## the gas-phase dissociation Zr(MeCp)2Me → Zr(MeCp)2 + CH3
ωB97M-V//ωB97X-D3(BJ) results
remark: not checked against measurements
bond dissociation energy at 0 K: 3.03 eV

## In-Ga-Zn oxide (amorphous, 2:2:1 metal atomic ratio), O atom (neighbours Ga at 1.83 Å (which has 4 O), Zn at 1.99 Å (4 O), In at 2.18 Å (6 O)), defect-free, quenched sample 8
r2SCAN ΔSCF results
remark: not checked against measurements; a learned potential made the glass
XPS chemical shift ΔE_b of the O 1s level relative to its mean in the defect-free film: -0.67 eV

## a-Si:H supercell of composition H12Si108 (hydrogen atomic fraction 10%), reaction Si-Si + HF → Si-F + H-Si of one molecule with one Si-Si bond, at one 2.49 Å bond picked for a low transition state, with the attacked Si bonded to 4 Si, and the leaving Si to 4 Si at angles of 82°, 111° and 132° to the bond
r2SCAN on r2SCAN+rVV10 geometries results
remark: not checked against measurements; a learned potential made the glass; some cells of the glass have a lower form
energy of the molecular precursor state relative to the gas-phase molecule plus the empty glass: -0.06 eV

## clean Cu(111), inhibitor layer of 2,2,6,6-tetramethyl-3,5-heptanedione (enol) (bound by Hthd → C11H19O2* + ½ H2), 1.48 nm² cell, 0.7 molecules per nm²
r2SCAN+rVV10 results
workfunction: 3.80 eV

## Ni2Al3 in P-3m1, Al randomly substituted for Ni, 3.0 per 100 lattice sites, or 8% of the Ni sites
r2SCAN on PBEsol geometries results
approximate percentage of the projected density of states at E_F on Al atoms: 17 %
approximate percentage of the projected density of states at E_F on Ni atoms: 83 %

## Cl-terminated Si(100)-(2×1) (one Cl per dimer atom), surface Si atom (bonded to Cl and 2 Si, and to S of the adsorbate; 1.9 Å below the adsorbate-free surface's top heavy atom) beside reacted SO2 (inserted into a surface Si-Si bond), coverage 0.85 per nm²
r2SCAN+rVV10 results
remark: other products may be lower
silicon–chlorine bond length: 2.04 Å
d_min(Si–Si): 2.33 Å
largest bond length d(Si–Si): 2.34 Å
r(Si_surf–S_ads): 2.25 Å

## amorphous Al2O3 with 7.2 OH per 100 Å² of surface, reaction [C6H6N]* + GaMe3 → Me* + [C6H6N]GaMe2 (GaMe3 = trimethylgallium) at a full inhibitor layer of aniline (bound by aniline + OH* → C6H6N* + H2O; 4.5 per nm²), less one molecule per cell,, 1.11 nm² cell, gas at 10 Pa
transition-state theory on r2SCAN+rVV10 results
remark: not checked against measurements; an unconfirmed saddle; one patch of a glass that a learned potential made; the slab has a lower form; with estimated vibrations
log10(A / s⁻¹) for the reaction from the adsorbed state at 250 °C: 8.6
log10 of the first-order rate constant for reaction of the adsorbed species, in s⁻¹, at 250 °C: -3.5

## single O2 molecule in an interstitial position in low-density (5.53 g/cm³) amorphous InGaZnO4, at a site beside a void where it rests at charge 0 as a triplet O2 molecule, with O bonded to no metal, and O bonded to no metal, Fermi level at the conduction band minimum, against O2 gas
r2SCAN results
remark: a learned potential made the glass; not checked against measurements, and a related check on crystals missed; without dispersion; one site in one model; in a larger cell the conduction band may take its electrons; includes a lasting rearrangement of the glass
charged-state formation energy (q = -2): 0.00 eV